Crystal, Case, Theory, Result
Nb in place of one Ni atom 5.0 Å below the Ni/Si-terminated NiSi(010) surface, axes b < a < c, rev-vdW-DF2, vertical position of Nb above the clean surface's outermost atoms -4.87 Å; deviation of the niobium atom from the regular lattice position 0.28 Å; minimum Nb–Si interatomic distance 2.44 Å; minimum Nb–Ni interatomic distance 2.65 Å; net charge on niobium (Bader partitioning) 0.74 e; greatest distance moved by a host atom 0.34 Å
(100) face of rhodium with one niobium atom incorporated substitutionally in its first atomic layer, -, rev-vdW-DF2, vertical position of Nb above the clean surface's outermost atoms 0.06 Å; deviation of the niobium atom from the regular lattice position 0.06 Å; minimum Nb–Rh interatomic distance 2.65 Å; net charge on niobium (Bader partitioning) 1.21 e; greatest distance moved by a host atom 0.04 Å
Nb in place of one W atom 3.1 Å below the W(100) surface, -, rev-vdW-DF2, vertical position of Nb above the clean surface's outermost atoms -3.06 Å; deviation of the niobium atom from the regular lattice position 0.01 Å; minimum Nb–W interatomic distance 2.74 Å; net charge on niobium (Bader partitioning) 0.72 e; greatest distance moved by a host atom 0.03 Å
Nb_Ni defect 4.2 Å beneath the Al/Ni-terminated (110) surface of NiAl, -, rev-vdW-DF2, vertical position of Nb above the clean surface's outermost atoms -4.06 Å; deviation of the niobium atom from the regular lattice position 0.10 Å; minimum Nb–Al interatomic distance 2.60 Å; minimum Nb–Ni interatomic distance 2.84 Å; net charge on niobium (Bader partitioning) -0.96 e; greatest distance moved by a host atom 0.23 Å